DFT results

- 2H-MoTe2 (P63/mmc) with a substitutional As_Te density of 4.1×10²⁰ cm⁻³ (1.56% of the Te sublattice), ordered uncharged dopants in a bulk layered crystal, r2SCAN+rVV10-optimized lattice of the undoped material, spin-orbit effects ignored: LAK on r²SCAN+rVV10 geometries (remark: not checked against measurements) energy of the lowest minority-spin VBM-derived level relative to the undoped VBM -0.299 eV, minority-spin spectral weight of the lowest level of the split valence band edge 16 %, energy shift on doping of the second-lowest component of the split valence band maximum in the minority-spin channel 0.142 eV, spectral weight of the second-lowest-energy component of the split valence band maximum in the minority-spin channel 81 %
- SiGe (F-43m) at 6.25% O occupancy of the Ge site (1.5×10²¹ O atoms per cm³), ordered alloy, periodic array of neutral dopants, at the undoped r2SCAN lattice, site symmetry mm2, no spin-orbit coupling: r2SCAN (remark: not checked against measurements; the host is distorted throughout the cell; its carriers are neither clearly free nor bound; the valence band edge is ill-defined) change in energy with doping of the lowest level arising from valence band edge splitting -0.399 eV, share of the valence-band-edge spectral weight in the lowest split level 37 %, shift caused by doping in the second lowest of the levels split from the top of the valence band 0.118 eV, spectral weight of the second-lowest sublevel of the split valence band edge 26 %, doping-induced shift of the third-lowest split valence band edge level 0.935 eV, spectral weight of the third-lowest level of the split top of the valence band 16 %
- Ge-doped MgZnO2 (Pmc2₁) with 3.12% of the Mg sites replaced by Ge (6.6×10²⁰ cm⁻³), atomically ordered alloy, neutral dopants on a regular lattice, r2SCAN cell of the dopant-free crystal, SOC off: r2SCAN (remark: not checked against measurements) change in energy with doping of the lowest level arising from valence band edge splitting -0.195 eV, share of the valence-band-edge spectral weight in the lowest split level 12 %, shift caused by doping in the second lowest of the levels split from the top of the valence band 0.000 eV, spectral weight of the second-lowest sublevel of the split valence band edge 69 %, doping-induced shift of the third-lowest split valence band edge level 0.263 eV, spectral weight of the third-lowest level of the split top of the valence band 10 %
- AlSb (F-43m) with O on 6.25% of the Sb sites (1.1×10²¹ cm⁻³), periodic array of neutral dopants, at the undoped r2SCAN+rVV10 lattice, site symmetry 3m, no spin-orbit coupling: LAK on r²SCAN geometries (remark: not checked against measurements) ΔE on doping, lowest split VBM level (majority spin) -0.224 eV, spectral weight carried by the lowest level split from the top of the valence band, for majority spin 9 %, doping-induced valence-band-edge shift ΔE_v for the second-lowest split component (majority spin) -0.082 eV, majority-spin spectral weight of the second-lowest VBM sublevel 50 %, doping-induced shift of the third-lowest level of the split top of the valence band, majority-spin 0.074 eV, majority-spin weight of the third-lowest level split from the VBM 18 %
- P63mc 4H-SiC with 2.78% V occupancy of the C sublattice (1.3×10²¹ cm⁻³), ordered neutral dopants, h site next to 4 Si, undoped-host r2SCAN lattice, site symmetry Cs, no SOC: LAK on r²SCAN geometries (remark: not checked against measurements; another form is close in energy, and other methods may prefer it) ΔE on doping, lowest split VBM level (majority spin) -0.147 eV, spectral weight carried by the lowest level split from the top of the valence band, for majority spin 41 %, doping-induced valence-band-edge shift ΔE_v for the second-lowest split component (majority spin) -0.106 eV, majority-spin spectral weight of the second-lowest VBM sublevel 41 %
- MgZnO2, Pmc2₁ phase, with 12.5% of Zn replaced by Zr (2.6 × 10^21 cm^-3), atomically ordered alloy, neutral dopants on a regular lattice, r2SCAN cell of the dopant-free crystal, SOC off: HSE06 on r²SCAN geometries (remark: not checked against measurements; the host is distorted throughout the cell; the valence band edge is ill-defined) change in energy with doping of the lowest level arising from valence band edge splitting -0.508 eV, share of the valence-band-edge spectral weight in the lowest split level 17 %, shift caused by doping in the second lowest of the levels split from the top of the valence band -0.050 eV, spectral weight of the second-lowest sublevel of the split valence band edge 43 %
- Zn2SnO4 (P4122) with Zr on 3.12% of the Zn sites (7.7×10²⁰ cm⁻³), periodic array of neutral dopants, site beside 6 O, at the undoped r2SCAN lattice, site symmetry 2, no spin-orbit coupling: LAK on r²SCAN geometries (remark: not checked against measurements; another form is close in energy, and other methods may prefer it) change in energy with doping of the lowest level arising from valence band edge splitting -0.257 eV, share of the valence-band-edge spectral weight in the lowest split level 9 %, shift caused by doping in the second lowest of the levels split from the top of the valence band 0.011 eV, spectral weight of the second-lowest sublevel of the split valence band edge 78 %
- c-BN:Mg (F-43m) with Mg_B on 1.56% of B sites, 1.3×10²¹ cm⁻³, periodic dopants in charge state q = 0, undoped lattice parameters from r2SCAN, w/o SOC: HSE06 on r²SCAN geometries (remark: not checked against measurements; its carriers are neither clearly free nor bound; the valence band edge is ill-defined) energy of the lowest minority-spin VBM-derived level relative to the undoped VBM -0.282 eV, minority-spin spectral weight of the lowest level of the split valence band edge 50 %, energy shift on doping of the second-lowest component of the split valence band maximum in the minority-spin channel 0.449 eV, spectral weight of the second-lowest-energy component of the split valence band maximum in the minority-spin channel 48 %
- Sb-doped MgZnO2 (Pmc2₁) with 3.12% of the Mg sites replaced by Sb (6.6×10²⁰ cm⁻³), atomically ordered alloy, neutral dopants on a regular lattice, r2SCAN cell of the dopant-free crystal, SOC off: r2SCAN (remark: not checked against measurements) change in energy with doping of the lowest level arising from valence band edge splitting -0.259 eV, share of the valence-band-edge spectral weight in the lowest split level 13 %, shift caused by doping in the second lowest of the levels split from the top of the valence band 0.012 eV, spectral weight of the second-lowest sublevel of the split valence band edge 49 %, doping-induced shift of the third-lowest split valence band edge level 0.056 eV, spectral weight of the third-lowest level of the split top of the valence band 31 %
- 2H-WSe2 (P63/mmc) with a substitutional N_Se density of 3.2×10²⁰ cm⁻³ (1% of the Se sublattice), ordered uncharged dopants in a bulk layered crystal, r2SCAN+rVV10-optimized lattice of the undoped material, spin-orbit effects ignored: TASK on r²SCAN+rVV10 geometries (remark: not checked against measurements; its carriers are neither clearly free nor bound; the valence band edge is ill-defined) energy of the lowest minority-spin VBM-derived level relative to the undoped VBM -0.285 eV, minority-spin spectral weight of the lowest level of the split valence band edge 32 %, energy shift on doping of the second-lowest component of the split valence band maximum in the minority-spin channel 0.214 eV, spectral weight of the second-lowest-energy component of the split valence band maximum in the minority-spin channel 65 %
- SiGe (F-43m) with Zn replacing 1.56% of the Si atoms (3.7×10²⁰ cm⁻³), atomically ordered alloy, neutral dopants on a regular lattice, r2SCAN cell of the dopant-free crystal, SOC off: LAK on r²SCAN geometries (remark: not checked against measurements) change in energy with doping of the lowest level arising from valence band edge splitting -0.322 eV, share of the valence-band-edge spectral weight in the lowest split level 27 %, shift caused by doping in the second lowest of the levels split from the top of the valence band 0.219 eV, spectral weight of the second-lowest sublevel of the split valence band edge 71 %
- heavily titanium-doped ZnO (P63mc, 6.25% of the zinc replaced, 2.6×10²¹ dopant atoms/cm³), neutral dopant superlattice, lattice fixed at the undoped r2SCAN value, C_s site, without SOC: r2SCAN (remark: not checked against measurements; another form is close in energy, and other methods may prefer it) ΔE on doping, lowest split VBM level (majority spin) -0.592 eV, spectral weight carried by the lowest level split from the top of the valence band, for majority spin 8 %, doping-induced valence-band-edge shift ΔE_v for the second-lowest split component (majority spin) -0.024 eV, majority-spin spectral weight of the second-lowest VBM sublevel 73 %
- V-doped InGaZnO4 (R3m, 11.1% of Zn sites substituted, 1.4×10²¹ cm⁻³), gallium and zinc occupying different crystal layers, neutral dopant superlattice, r2SCAN cell parameters of the undoped host, SOC excluded: LAK on r²SCAN geometries (remark: not checked against measurements) ΔE on doping, lowest split VBM level (majority spin) -0.188 eV, spectral weight carried by the lowest level split from the top of the valence band, for majority spin 70 %, doping-induced valence-band-edge shift ΔE_v for the second-lowest split component (majority spin) 4.156 eV, majority-spin spectral weight of the second-lowest VBM sublevel 13 %
- Zn2SnO4 (P4122), with 6.25% of O replaced by F (3.1 × 10^21 cm^-3), neutral charge state, periodic dopant images, 3 Zn and 1 Sn nearest neighbours, cell held at the pristine r2SCAN lattice, site symmetry 1, SOC neglected: TASK on r²SCAN geometries (remark: not checked against measurements; another form is close in energy, and other methods may prefer it) change in energy with doping of the lowest level arising from valence band edge splitting -0.063 eV, share of the valence-band-edge spectral weight in the lowest split level 42 %, shift caused by doping in the second lowest of the levels split from the top of the valence band 0.045 eV, spectral weight of the second-lowest sublevel of the split valence band edge 33 %
- cubic In2O3 (Ia-3) doped with 1.9×10²¹ cm⁻³ Br (4.17% of the O sites), periodic dopants in charge state q = 0, undoped lattice parameters from r2SCAN, w/o SOC: HSE06 on r²SCAN geometries (remark: not checked against measurements) change in energy with doping of the lowest level arising from valence band edge splitting -0.244 eV, share of the valence-band-edge spectral weight in the lowest split level 8 %, shift caused by doping in the second lowest of the levels split from the top of the valence band -0.040 eV, spectral weight of the second-lowest sublevel of the split valence band edge 69 %, doping-induced shift of the third-lowest split valence band edge level 0.103 eV, spectral weight of the third-lowest level of the split top of the valence band 10 %
- AlAs (F-43m) with Cd replacing 3.12% of the Al atoms (6.8×10²⁰ cm⁻³), periodic dopants in charge state q = 0, undoped lattice parameters from r2SCAN, w/o SOC: HSE06 on r²SCAN geometries (remark: not checked against measurements) change in energy with doping of the lowest level arising from valence band edge splitting -0.439 eV, share of the valence-band-edge spectral weight in the lowest split level 15 %, shift caused by doping in the second lowest of the levels split from the top of the valence band 0.160 eV, spectral weight of the second-lowest sublevel of the split valence band edge 83 %
- GaP (F-43m) with Ge replacing 1.56% of the P atoms (3.9×10²⁰ cm⁻³), periodic dopants in charge state q = 0, undoped lattice parameters from r2SCAN, w/o SOC: TASK on r²SCAN geometries (remark: not checked against measurements) change in energy with doping of the lowest level arising from valence band edge splitting -0.326 eV, share of the valence-band-edge spectral weight in the lowest split level 21 %, shift caused by doping in the second lowest of the levels split from the top of the valence band 0.163 eV, spectral weight of the second-lowest sublevel of the split valence band edge 78 %
- Tl-substituted 4H-SiC (P63mc, dopant concentration 7.6×10²⁰ cm⁻³, 1.56% of C positions), periodic neutral impurity centers of 3m symmetry, hexagonal site with a first shell of 4 Si, pristine r2SCAN lattice vectors, non-SOC calculation: HSE06 on r²SCAN geometries (remark: not checked against measurements; another form is close in energy, and other methods may prefer it) ΔE on doping, lowest split VBM level (majority spin) -0.123 eV, spectral weight carried by the lowest level split from the top of the valence band, for majority spin 86 %, doping-induced valence-band-edge shift ΔE_v for the second-lowest split component (majority spin) 1.613 eV, majority-spin spectral weight of the second-lowest VBM sublevel 9 %
- diamond:Ga (Fd-3m host, 0.781% Ga occupancy of the C sites, 1.4×10²¹ dopants per cm³), periodic dopants in charge state q = 0, undoped lattice parameters from r2SCAN, w/o SOC: LAK on r²SCAN geometries (remark: not checked against measurements; its carriers are neither clearly free nor bound; the valence band edge is ill-defined) energy of the lowest minority-spin VBM-derived level relative to the undoped VBM -0.480 eV, minority-spin spectral weight of the lowest level of the split valence band edge 51 %, energy shift on doping of the second-lowest component of the split valence band maximum in the minority-spin channel 0.662 eV, spectral weight of the second-lowest-energy component of the split valence band maximum in the minority-spin channel 47 %
- GaN (P63mc) with P on 2.78% of the N sites (1.2×10²¹ cm⁻³), periodic array of neutral dopants, at the undoped r2SCAN lattice, no spin-orbit coupling: r2SCAN (remark: not checked against measurements) change in energy with doping of the lowest level arising from valence band edge splitting -0.233 eV, share of the valence-band-edge spectral weight in the lowest split level 44 %, shift caused by doping in the second lowest of the levels split from the top of the valence band 0.324 eV, spectral weight of the second-lowest sublevel of the split valence band edge 52 %
- Si:Zn (Fd-3m, [Zn] = 3.9×10²⁰ cm⁻³, 0.781% of Si sites), periodic dopants in charge state q = 0, undoped lattice parameters from r2SCAN, w/o SOC: TASK on r²SCAN geometries (remark: not checked against measurements; its carriers are neither clearly free nor bound; the valence band edge is ill-defined) energy of the lowest minority-spin VBM-derived level relative to the undoped VBM -0.319 eV, minority-spin spectral weight of the lowest level of the split valence band edge 32 %, energy shift on doping of the second-lowest component of the split valence band maximum in the minority-spin channel 0.260 eV, spectral weight of the second-lowest-energy component of the split valence band maximum in the minority-spin channel 67 %
- BP (F-43m) at 6.25% Ge occupancy of the P site (2.7×10²¹ Ge atoms per cm³), periodic dopants in charge state q = 0, undoped lattice parameters from r2SCAN, w/o SOC: r2SCAN (remark: not checked against measurements) change in energy with doping of the lowest level arising from valence band edge splitting -1.308 eV, share of the valence-band-edge spectral weight in the lowest split level 8 %, shift caused by doping in the second lowest of the levels split from the top of the valence band 0.310 eV, spectral weight of the second-lowest sublevel of the split valence band edge 90 %
- Zn2SnO4 (P4122), with 6.25% of Zn replaced by Zr (1.5 × 10^21 cm^-3), neutral dopant in a periodic supercell, site coordinated by 6 O, undoped r2SCAN lattice parameters, site symmetry 2, without SOC: TASK on r²SCAN geometries (remark: not checked against measurements; another form is close in energy, and other methods may prefer it) change in energy with doping of the lowest level arising from valence band edge splitting -0.433 eV, share of the valence-band-edge spectral weight in the lowest split level 10 %, shift caused by doping in the second lowest of the levels split from the top of the valence band -0.117 eV, spectral weight of the second-lowest sublevel of the split valence band edge 45 %, doping-induced shift of the third-lowest split valence band edge level 0.032 eV, spectral weight of the third-lowest level of the split top of the valence band 28 %
- Zn2SnO4 (P4122) with H on 3.12% of the O sites (1.5×10²¹ cm⁻³), periodic array of neutral dopants, site beside 3 Zn and 1 Sn, at the undoped r2SCAN lattice, site symmetry 1, no spin-orbit coupling: TASK on r²SCAN geometries (remark: not checked against measurements) change in energy with doping of the lowest level arising from valence band edge splitting -0.072 eV, share of the valence-band-edge spectral weight in the lowest split level 22 %, shift caused by doping in the second lowest of the levels split from the top of the valence band 0.008 eV, spectral weight of the second-lowest sublevel of the split valence band edge 54 %
- MgZnO2 (Pmc21) with F on 6.25% of the O sites (2.6×10²¹ cm⁻³), ordered alloy, periodic array of neutral dopants, site beside 2 Mg and 2 Zn, at the undoped r2SCAN lattice, site symmetry m, no spin-orbit coupling: r2SCAN (remark: not checked against measurements; another form is close in energy, and other methods may prefer it) change in energy with doping of the lowest level arising from valence band edge splitting -0.483 eV, share of the valence-band-edge spectral weight in the lowest split level 9 %, shift caused by doping in the second lowest of the levels split from the top of the valence band -0.073 eV, spectral weight of the second-lowest sublevel of the split valence band edge 77 %
- 2H-MoTe2 (P63/mmc) with a substitutional C_Te density of 5.4×10²⁰ cm⁻³ (2.08% of the Te sublattice), ordered uncharged dopants in a bulk layered crystal, r2SCAN+rVV10-optimized lattice of the undoped material, spin-orbit effects ignored: r²SCAN on r²SCAN+rVV10 geometries (remark: not checked against measurements) change in energy with doping of the lowest level arising from valence band edge splitting -0.089 eV, share of the valence-band-edge spectral weight in the lowest split level 84 %, shift caused by doping in the second lowest of the levels split from the top of the valence band 0.645 eV, spectral weight of the second-lowest sublevel of the split valence band edge 9 %
- InAlP2 (P-4m2) with Cd on 12.5% of the In sites (1.4×10²¹ cm⁻³), ordered alloy, periodic array of neutral dopants, at the undoped r2SCAN lattice, no spin-orbit coupling: TASK on r²SCAN geometries (remark: not checked against measurements) change in energy with doping of the lowest level arising from valence band edge splitting -0.500 eV, share of the valence-band-edge spectral weight in the lowest split level 8 %, shift caused by doping in the second lowest of the levels split from the top of the valence band 0.165 eV, spectral weight of the second-lowest sublevel of the split valence band edge 91 %
- InAlP2 (P-4m2) with C on 6.25% of the In sites (6.8×10²⁰ cm⁻³), ordered alloy, periodic array of neutral dopants, at the undoped r2SCAN lattice, site symmetry m, no spin-orbit coupling: TASK on r²SCAN geometries (remark: not checked against measurements; another form is close in energy, and other methods may prefer it) ΔE on doping, lowest split VBM level (majority spin) -0.023 eV, spectral weight carried by the lowest level split from the top of the valence band, for majority spin 45 %, doping-induced valence-band-edge shift ΔE_v for the second-lowest split component (majority spin) 0.120 eV, majority-spin spectral weight of the second-lowest VBM sublevel 30 %, doping-induced shift of the third-lowest level of the split top of the valence band, majority-spin 0.566 eV, majority-spin weight of the third-lowest level split from the VBM 8 %